{"formula": "monoclinic HfO2", "sg": "P21/c", "case": "C on O's site next to interstitial H, on the O site with 3 Hf neighbours at a mean 2.08 Å, net spin 1 μB at charge +2 and 0 μB at charge +1", "xc": "r²SCAN", "remark": "it has rearranged away from the named sites; one charge is never the lowest (negative U); the host also self-traps holes; such energies were too low in their lab check", "vertical emission energy if radiative (hole capture at charge +1) [eV]": 0.65, "vertical photoionization energy (hole release from charge +2) [eV]": 2.80}